First-principles data

Experimentally, unstrained BaTiO3 (Pm-3m) has a band gap of 3.41 eV (thermal gap from high-temperature equilibrium conductivity (above 600 C), conductivity minimum vs PO2). According to DFT-PBE, cubic BaTiO3 [Pm-3m] (+2.25% [001]/[110] shear strain) has a computed band gap of 1.75 eV.
At the PET-OMAD-S (machine-learned potential) level, Ta3Nb5N8 [Imm2] shows a lowest optical phonon at the zone centre (negative if imaginary) of 106.0 cm⁻¹.